formula & case & method & remark & harmonic wavenumber [cm-1] \\
\hline
(101) surface of α-cristobalite SiO$_2$ with 4.9 Q³ silanols/nm² & band of the skeletal bend at Mo bonded to three N and O (mixed with the skeletal bend at C bonded to three C and N; Mo-N stretch of N bonded to C and Mo; the higher in wavenumber of 2 such; one mode per cell) at the reacting site after the step O-H* + Mo(NtBu)2(NMe2)2 → O-Mo(NtBu)2(NMe2)* + HNMe2, 1.6 nm² cell & PBEsol & such values missed their lab check in r2SCAN+rVV10; the product may have lower forms & 624 \\